film of Cr on In2AsP (110); r²SCAN; interface energy 1.23 J/m²
film of HfSi on AlAs (001); r²SCAN; interface energy 1.17 J/m²